Computed values

Within DFT (LDA), InGa2As2Sb in Imm2 (+2% (001) biaxial strain) is found to have a strain energy of 5.735 meV/atom and a mean in-plane stress σ_∥ (positive = tensile) of 1.744 GPa.
LaCo2As2 in I4/mmm (+3% (001) biaxial strain, out-of-plane dimension fixed) was studied in DFT-PBEsol (remark: doubtful), where its strain energy equals 25.93 meV/atom.
SnTiS2Se2 in P3m1 (+1% biaxial strain in the (0001) plane) was studied in r2SCAN+rVV10, where its strain energy equals 2.182 meV/atom and its mean in-plane stress σ_∥ (positive = tensile) equals 1.508 GPa.
epsilon-InSe in P-6m2 (-2% (0001) biaxial strain) was studied in PET-OMAD-S+D3(BJ) (machine-learned potential), where its strain energy equals 5.749 meV/atom and its mean in-plane stress σ_∥ (positive = tensile) equals -1.746 GPa.
BaSnZr2O6 in Pmm2 (-0.5% (001) biaxial strain) was studied in PET-MAD-S 1.6 (machine-learned potential), where its strain energy equals 0.594 meV/atom and its mean in-plane stress σ_∥ (positive = tensile) equals -1.245 GPa.
Within PET-OMat-S (machine-learned potential), Cs2PbSnBr6 in P4/mmm (-2.4% biaxial strain in the (110) plane) is found to have a strain energy of 5.040 meV/atom and a mean in-plane stress σ_∥ (positive = tensile) of -0.825 GPa.
Within DFT-PBE, Ba2PbSn3O9 in P4/mmm (+2% uniaxial strain along [100]) is found to have a strain energy of 3.372 meV/atom and a uniaxial normal stress (compression negative) of 3.851 GPa.
Within PET-MAD-S 1.6 (machine-learned potential), LiSr2InSb2 in Pmn2_1 (sheared by +1.5% between the [010] and [001] axes) is found to have a strain energy of 0.351 meV/atom and a σ_shear of 0.233 GPa.
Within MACE-MPA-0 (machine-learned potential), YScIn2N4 in Cm (sheared by +3% between the [001] and [010] axes) is found to have a strain energy of 3.487 meV/atom and a σ_shear of 2.841 GPa.
Within PBE+D3(BJ), Au2BrI in Amm2 (-1% biaxial strain in the (010) plane) (remark: doubtful) is found to have a strain energy of 2.220 meV/atom.
Within DFT-PBE, MgZn3O4 in Cm (+2.4% (100) biaxial strain) (remark: doubtful: it includes the strain energy of another functional's geometry) is found to have a strain energy of -1.825 meV/atom.
A freestanding sheet of CdHgBr4 (uniaxial ΔL/L_0 = +0.8% along the in-plane direction orthogonal to a shortest lattice vector) was studied in DFT-PBE, where its strain energy equals 0.094 meV/atom and its σ_2D (uniaxial, tensile positive) equals 0.121 N/m.
A freestanding sheet of MgI2 (uniaxial ΔL/L_0 = -1.6% along the in-plane direction orthogonal to a shortest lattice vector) was studied in vdW-DF-cx, where its strain energy equals 1.181 meV/atom and its σ_2D (uniaxial, tensile positive) equals -0.499 N/m.
MgZnO2 in P3m1 (uniaxially strained by +1.5% along [0001]) was studied in PET-MAD-S 1.6 (machine-learned potential), where its strain energy equals 1.021 meV/atom and its uniaxial normal stress (compression negative) equals 1.858 GPa.
3R-MoS2 in R3m (+0.75% (0001) biaxial strain) was studied in GFN1-xTB (tight binding) (remark: doubtful: it relaxed to a cell whose proportions differ from the given one's by over 8%), where its strain energy equals 1.184 meV/atom and its mean in-plane stress σ_∥ (positive = tensile) equals 1.394 GPa.
Within DFT-PBEsol, Cd4SnSiO8 in I-4 (uniaxially strained by +1.5% along [001]) is found to have a strain energy of 0.264 meV/atom and a uniaxial normal stress (compression negative) of 0.649 GPa.
beta-Ga2O3 (+2% (001) biaxial strain) was studied in DFT-PBE, where its strain energy equals 8.202 meV/atom and its mean in-plane stress σ_∥ (positive = tensile) equals 6.154 GPa.
Within DFT-PBEsol, NiAg3In8 in C2 (uniaxial strain ∥ [001]: +1%, transverse dimensions constant) is found to have a strain energy of 0.547 meV/atom and a uniaxial normal stress (compression negative) of 0.979 GPa.
Pb4SSeTe2 in C2/m (-0.75% uniaxial strain along [100]) was studied in GFN1-xTB (tight binding), where its strain energy equals 0.235 meV/atom and its uniaxial normal stress (compression negative) equals -0.364 GPa.
Within PET-MAD-S 1.6 (machine-learned potential), HfSiC2 in P6_3mc (+0.8% (0001) biaxial strain) is found to have a strain energy of 1.687 meV/atom and a mean in-plane stress σ_∥ (positive = tensile) of 2.547 GPa.
Within DFT-PBEsol, LaLuAl2O6 in R32 (+1.2% (0001) biaxial strain) (remark: doubtful) is found to have a strain energy of 4.100 meV/atom.
CsTaS3 in P6_3mc (+2% (0001) biaxial strain) was studied in DFT-PBEsol, where its strain energy equals 2.496 meV/atom and its mean in-plane stress σ_∥ (positive = tensile) equals 0.699 GPa.
YIn3N4 in Cmmm (-1.5% (100) biaxial strain) was studied in DFT-PBE, where its strain energy equals 6.511 meV/atom and its mean in-plane stress σ_∥ (positive = tensile) equals -5.082 GPa.
Within MACE-MPA-0 (machine-learned potential), RhCo in R-3m (+3.6% (11-20) biaxial strain, out-of-plane dimension fixed) is found to have a strain energy of 49.08 meV/atom and a mean in-plane stress σ_∥ (positive = tensile) of 15.43 GPa.